Calculated properties

formula	space group	method	lattice constant a [angstrom]	unit cell dimension b [angstrom]	c-axis length [angstrom]	ρ [g cm⁻³]	mean distance to the closest neighbouring atom [angstrom]	interaxial angle β in the conventional cell [°]	experimental value
zirconium molybdate	#12	r2SCAN+D3(BJ)	9.780	6.018	5.446	4.271	1.790	94.20	ZrMo2O8 (phase not stated): density = 3.9 g/cm³